First-principles data

Al4Ga2SbAs5 in #146 was studied in DFT-LDA, where its hole mass (harmonic mean over directions) equals 0.190 m_e and its energy of mixing from Al2GaSb3 and Al2GaAs3 in the R3 structure equals 16.07 meV/atom.
Within r2SCAN+D3(BJ), Li2ZrI6 in #148 is found to have a hole mass (harmonic mean over directions) of 0.694 m_e.